{"compound": "MoSnO4", "space_group": "P2_13", "method": "r2SCAN+rVV10", "electron effective mass [m0]": 4.43}